Task: estimate the DD-RSH-CAM result for Sb on Mo's site in 3R-MoS2 (space group R3m) (remark: this method missed its lab check).
Answer: acceptor level (-1/0) above Ev 0.19 eV and acceptor level (-1/0) below Ec 1.19 eV

Q: What does r2SCAN-D4//ωB97X-D3(BJ) give for gaseous ZnCpMe (name: (cyclopentadienyl)(methyl)zinc) (remark: not checked against measurements)?
A: The vertical ionization potential is 8.47 eV and the IP_ad (cation rearranges during geometry optimization) is 7.98 eV.

Task: estimate the RPBE//r2SCAN+rVV10 result for the etch step *Hf + *OH + HF(g) → *Hf-F + H2O(g) (HF turning OH into H2O; once the site has reacted with 1 HF) on HfO₂(1̄11) (monoclinic phase, bare surface) (1.31 nm² cell) (remark: not checked against measurements).
Answer: adsorption energy of the reactant in the initial state, negative when bound -0.28 eV, reaction energy from the separated reactants to the separated products -0.35 eV, reaction energy to the adsorbed products, referenced to the separated reactants, excluding desorption -0.55 eV and ΔE_des of the gaseous product 0.20 eV

Q: What does a mean-field microkinetic model on optB88-vdW//rev-vdW-DF2 (worse than guessing on published processes) give for thermal ALD of RhAl on Al/Rh-terminated RhAl(110) from Rh(CH2CHCH2)(CO)2, then Al(CH3CH(CH2)CH3)3 (doses: 10 Pa for 2 s then 100 Pa for 10 s, with 5 s purges) (remark: this model missed its lab check; the model has no sink for the precursor's carbon, so any that stays limits growth; unlimited, CVD-like growth from an endless supply of gas, off the film's composition, with solid C favoured; the amount may depend on the film's assumed reach; the co-reactant alone keeps depositing its own metal)?
A: The net per-cycle Al growth at 400 °C is 3100 atoms/nm² and the net per-cycle Rh growth at 400 °C is 1600 atoms/nm².

Task: estimate the rev-vdW-DF2 result for an ordered monolayer of the thiol C6H6S (R-SH → RS* + H*, R = phenyl, H* on a surface anion) on alpha-phase Al₂O₃ with a clean exposed (0001) plane (5.11 molecules per nm², 2 per cell) (remark: this kind of calculation missed its lab check).
Answer: ML thickness (top atom of uncoated substrate to top atom of film, leaving out H) 6.6 Å

Q: What does optB88-vdW//rev-vdW-DF2 give for AlCl* → Al* + Cl* on Rh(211) (remark: the same calculation in rev-vdW-DF2 missed its lab check)?
A: The activation energy from the adsorbed reactant is 0.44 eV and the transition-state energy referenced to the vapour-phase reactant is -3.52 eV.

Task: estimate the r2SCAN with semicore states result for an O atom (bonded to 2 In and 2 Ga at 1.87 to 2.41 Å) in amorphous In-Ga-O with In:Ga = 1:2 (defect-free, quenched sample 2) (remark: such values missed their lab check; a learned potential made the glass).
Answer: nuclear quadrupole coupling constant C_Q of ¹⁷O -2.41 MHz

Q: What does RPBE on rescaled r2SCAN geometries give for an isolated [001] nanowire with a diameter of 0.55 nm, made of Si₂Ti (space group No. 63) (6 atoms per repeat, as Ti2Si4)?
A: The highest atom-resolved magnetic moment is 0.64 Bohr magnetons, the algebraically smallest magnetic moment on any atom (largest moment defined as positive) is -0.01 Bohr magnetons and the Σμ_i over all atoms in the 6-atom cell is 1.24 Bohr magnetons.

Q: What does LDA give for layered hexagonal (held flat) ZnO with uncompensated vacancies on 2.08% of the O sites (stress-free, Zn48O47 cell) (remark: not checked against measurements)?
A: The lattice parameter a is 3.359 Å and the lattice constant c is 4.427 Å.

Q: What does rev-vdW-DF2 give for adsorbed Al(C₂H₅) on Al/Ni-terminated NiAl(110) (remark: this method missed its lab check)?
A: The formation energy E_f with respect to solid aluminum and gaseous CH₄ and H₂ is 0.43 eV.

Task: estimate the r2SCAN on r2SCAN+rVV10 geometries result for intact adsorbed EtOH on monoclinic ZrO₂(1̄11) hydroxylated to 4.5 bridged OH groups/nm² (coverage 0.75 per nm²) (remark: a bond of the surface opens).
Answer: adsorbate-induced VL shift vs. the surface before adsorption -0.23 eV

Task: estimate the r²SCAN result for H migration by the interstitial mechanism in Ta2N (space group P-31m) (remark: not checked against measurements; reaching this path from the most stable site may cost more).
Answer: diffusion barrier in the (001) plane without zero-point correction 0.45 eV and migration energy Em within the (001) plane including zero-point energy 0.54 eV

Q: What does r2SCAN ΔSCF on r2SCAN+rVV10 geometries give for an O atom (bonded to N) of intact adsorbed N2O on adsorbate-free Si(100) with buckled Si-Si dimers in a p(2×2) arrangement (coverage 0.85 per nm²) (remark: not checked against measurements; at best metastable, as a reacted form is lower; less sure, as electrons probably drifted into a level that the hole pulls down)?
A: The O 1s core-electron binding energy shift (ΔCEBE) relative to O bound to N in an isolated N₂O molecule is -5.96 eV and the final-state relaxation contribution to the O 1s chemical shift from oxygen bonded to nitrogen in the free N₂O molecule is -3.75 eV.

Task: estimate the r2SCAN+rVV10 result for MoF₆ adsorption on isolated single-layer h-BN without a substrate (coverage 0.74 per nm², intact).
Answer: min. nonbonded d(Mo···B), Mo in adsorbate, B in surface 3.93 Å and largest Δr(Mo–F) upon adsorption 0.004 Å

Q: What does r2SCAN+rVV10 on rev-vdW-DF2 geometries give for an ordered monolayer of the thiol C11H25NS (R-SH → RS* + H*, R = 11-aminoundecyl, H* on a surface anion) on bare Cu2O(111) (remark: this kind of calculation missed its lab check; a non-stoichiometric surface may be more stable; at one density or more, the molecules pull a cation off the surface, and may etch it; at one density or more, includes a rearrangement of the surface)?
A: The preferred areal density based on per-molecule energy (3.23 versus 4.84) is 4.84 molecules/nm².

Q: What does r²SCAN give for an O atom (bonded to 2 In, 1 Ga and 1 Zn; 3.27 Å from the defect) at an O vacancy holding one H (charge -1; as H on metal; the missing O was bonded to 1 Ga and 3 Zn; nearest metals Zn at 2.0 Å, Ga at 2.0 Å, In at 2.1 Å, Zn at 2.8 Å and Ga at 2.9 Å) in melt-quenched amorphous InGaZnO₄ (quench rate 3 K/ps) (remark: not checked against measurements; a learned potential made the glass; metals trap two of the electrons, and in HSE06 such forms are almost never as stable as charge +1; without the cell's charged background, about 0.2 eV higher per unit of positive charge; with the core hole its sign may differ)?
A: The initial-state contribution to the O 1s binding energy shift from the average over O atoms in the defect-free film is -0.38 eV and the initial-state chemical shift of the O 1s XPS binding energy from the same atom's defect-free value is -0.30 eV.

Task: estimate the r²SCAN result for B substituting for Si at the coincidence interface of tetragonal MoSi2(110) with β-Si3N4(0001) (most stable site, one solute atom per 0.53 nm², matched at 3:1 surface cells, rotated by 29.9°, Si3N4 strained by 3.1% and 2.8%) (remark: an idealized interface, with no sites tried inside the Si3N4).
Answer: shortest B–N interatomic distance involving the solute 1.43 Å, B solute charge from Bader analysis 0.36 e and V_Vor(B solute) 12.5 Å^3

Task: estimate the r²SCAN result for a free-standing 0.79 nm diameter [100] nanowire of Mo3Al (space group Pm-3n) (16 atoms per repeat, as Al4Mo12, 300 K, current along the wire, by projection on atomic spheres) (remark: magnetic here, unlike the bulk, perhaps spuriously; another spin state competes).
Answer: ballistic conductance fraction at undercoordinated sites 89.0 %

Q: What does RPBE//r2SCAN+rVV10 give for the ligand transfer F* + AlH(CH3)2 → H* + AlF(CH3)2, which hands H to a top Zr atom (originally bonded to 6 F) on ZrF₄ (β polymorph), (100) surface (1.54 nm² cell) (remark: not checked against measurements)?
A: The adsorption energy of the reactant in the initial state, negative when bound is -0.59 eV, the reaction energy from the separated reactants to the separated products is 0.59 eV, the reaction energy to the adsorbed products, referenced to the separated reactants, excluding desorption is -0.30 eV and the ΔE_des of the gaseous product is 0.88 eV.

Task: estimate the a collision-limit estimate on r2SCAN-D4//PBE0-D3(BJ) result for the gas-phase reaction AlBr3(NMe3) → AlBr3 + NMe3 (remark: not checked against measurements).
Answer: log10 of an upper bound on the high-pressure rate constant in s⁻¹ at 200 °C 0.2, log10 of an upper bound on the high-pressure rate constant in s⁻¹ at 300 °C 3.5 and log10 of an upper bound on the high-pressure rate constant in s⁻¹ at 400 °C 5.8

Task: estimate the HSE06 on r2SCAN geometries result for a Ga atom (bonded to 5 O; 2.86 Å from the defect) at interstitial H (charge +1; as a hydroxyl; nearest metals In at 2.8 Å, Ga at 2.9 Å, In at 2.9 Å, In at 3.1 Å and In at 3.1 Å) in amorphous In-Ga-O with In:Ga = 3:1 (remark: such values missed their lab check; a learned potential made the glass; includes a lasting rearrangement of the glass).
Answer: ⁷¹Ga NMR quadrupolar coupling parameter C_Q 7.9 MHz

Task: estimate the LC-ωPBE-D3(BJ)/SMD//B3LYP-D4 result for the aqueous cleavage of the Si-O bond of Si(CH3)(OH)2-OSiH3 (a cluster model of a low-k organosilicate) by NH3 (3 further explicit waters, etchant at 1 mol/L, associative path) (remark: this method missed its lab check; the change with temperature is unreliable).
Answer: decadic logarithm of the Eyring–Polanyi rate per bond in s⁻¹ at 80 °C with etchant at 1 mol dm⁻³ -5.5

Task: estimate the LAK on r2SCAN geometries result for a Zn atom (neighbours O at 1.89, 1.92 and 2.09 Å; nearest metal Ga at 2.92 Å; 2.3 Å from the defect) at an O vacancy (charge +1; the missing O was bonded to 2 In and 2 Zn; nearest metals In at 1.9 Å, In at 2.3 Å, Zn at 2.3 Å, Zn at 2.4 Å and Zn at 3.4 Å) in amorphous In-Ga-Zn-O (In:Ga:Zn = 1:3:2) (remark: not checked against measurements; a learned potential made the glass; the isotropic part lacks core polarization; this form is never the stable one in HSE06).
Answer: contact hyperfine coupling to the Zn-67 nucleus 62.8 MHz, ⁶⁷Zn hyperfine coupling Axx (smallest-magnitude principal value) 58.0 MHz, ⁶⁷Zn HFC tensor principal value of intermediate magnitude 60.5 MHz and largest-magnitude principal value of the ⁶⁷Zn hyperfine tensor 70.1 MHz

Q: What does HSE06 + Boltzmann transport with a constant relaxation time give for Ga₇Pd₃ (space group No. 229) (r2SCAN structure) (remark: the same calculation in r2SCAN missed its lab check on Hall coefficients for a constant mean free path; the mean Hall coefficient's sign depends on the scattering that is assumed)?
A: The ordinary low-field Hall coefficient RH at 295 K (negative for electrons) is -0.768 ×10⁻¹⁰ m³/C.